DFT results

When a (11-20)-oriented HfZr2TiN4 surface in P-6m2, no. 187 (7.7 Å film) is calculated with optB88-vdW (remark: doubtful: it includes the strain energy of another functional's geometry), the surface energy is 2.74 J m-2.
We ran r2SCAN meta-GGA on a (110)-oriented CaY2Se4 surface in Imma, no. 74 (5.8 Å film) and found that its surface energy is 0.42 J m-2.
When a (110)-oriented Pb3Sn2S3Se2 surface in I4mm, no. 107 (5.9 Å film) is calculated with PET-MAD-S 1.6 (machine-learned potential), the surface energy is 0.10 J m-2.
When a (110)-oriented InSnBi surface in F-43m, no. 216 (12.9 Å film) is calculated with SG4 (remark: doubtful: it includes the strain energy of another functional's geometry), the surface energy is 0.36 J m-2.
When the (110) surface of FeRh2In in Fm-3m (4.4 Å film) is calculated with r2SCAN meta-GGA, the surface energy is 1.59 J m-2.
We ran DFT (PBEsol) on a (100)-oriented WRhPtNi surface in I-4m2, no. 119 (9.5 Å film) and found that its surface energy is 3.10 J m-2.
We ran DFT (PBEsol) on a (001)-oriented RbZnI3 surface in C2/m, no. 12 (11.7 Å film) and found that its surface energy is 0.05 J m-2.
When a (110)-oriented OsRuP4 surface in P2/m, no. 10 (5.0 Å film) is calculated with DFT (PBEsol), the surface energy is 1.14 J m-2.
We ran HISS on a (110)-oriented inverse Heusler Fe2CoSi surface (7.8 Å film) (remark: doubtful: it includes the strain energy of another functional's geometry) and found that its surface energy is 1.08 J m-2.
When a (100)-oriented SrGeOSe2 surface in P2_12_12_1, no. 19 (4.6 Å film) is calculated with HSE06 hybrid DFT, the surface energy is 0.32 J m-2.
When a (001)-oriented BaCu2HfSe4 surface in I222, no. 23 (12.7 Å film) is calculated with HSE06 hybrid DFT, the surface energy is 0.17 J m-2.
When the (010) surface of Ag5BiTe6 in C2/m (12.4 Å film) is calculated with r²SCAN+SOC (remark: doubtful: it includes the strain energy of another functional's geometry), the surface energy is 0.41 J m-2.
When the (010) surface of HfZrW2C4 in C2/m (6.3 Å film) is calculated with HSE12s (remark: doubtful: it includes the strain energy of another functional's geometry), the surface energy is 3.20 J m-2.
We ran PET-OMat-S (machine-learned potential) on the (100) surface of Co2PdNi in I-4m2 (3.6 Å film) and found that its surface energy is 1.94 J m-2.
We ran DFT (PBEsol) on the (110) surface of Ti4NiZn in P4/mmm (6.3 Å film) and found that its surface energy is 2.14 J m-2.
When a (110)-oriented Ra2SrPtO6 surface in Fm-3m, no. 225 (12.1 Å film) is calculated with HSE06 hybrid DFT (remark: doubtful: it includes the strain energy of another functional's geometry), the surface energy is 0.65 J m-2.